First-principles data

| Formula | Case | Functional | Remark | Result |
|---|---|---|---|---|
| oxygen vacancy with 2 incorporated hydrogen atoms near the interface of amorphous La2O3 on amorphous SiO2 | at a depth of 6.0 Å in amorphous SiO2 from interface 1 | HSE06 hybrid DFT | one site in one model | net magnetic moment (spin only) in charge state +1 1 μB; largest Hirshfeld atomic magnetic moment, on Si, in charge state +1 0.68 μB |
| a Ge dangling bond (backed by three Ge) with added F near the interface of GeO2 on Ge(001) | 0.8 Å into the Ge from interface 1 | HSE06 hybrid DFT | one site in one model | net magnetic moment (spin only) in charge state 0 0.00 μB; d_min of the F atom (bond to Ge, q = 0) 1.744 Å; net atomic charge on the F atom from IAO population analysis, charge state 0 -0.52 e |
| Hf-substitutional Zn in freestanding ML 1T-HfS2 | - | HSE06 hybrid DFT | such sites, shapes and spins missed their lab check | spin magnetic moment per supercell, charge state 0 0.0 μB; Zn–S bond length to the nearest neighbor (q = 0) 2.26 Å; Bader charge of the Zn atom in charge state 0 0.95 e; spin magnetic moment per supercell, charge state -1 1 μB; Zn–S bond length to the nearest neighbor (q = -1) 2.37 Å; Bader charge of the Zn atom in charge state -1 1.02 e |
| As monovacancy near the interface of Al2O3-capped, In-terminated InAs(001) | 5.1 Å from interface 1 toward the InAs bulk, top cation-terminated (001) InAs/Al2O3 boundary, bonds to 4 In | HSE06 hybrid DFT | one site in one model | net magnetic moment (spin only) in charge state +1 0.00 μB; minimum In–In distance across the vacancy (q = +1) 3.18 Å |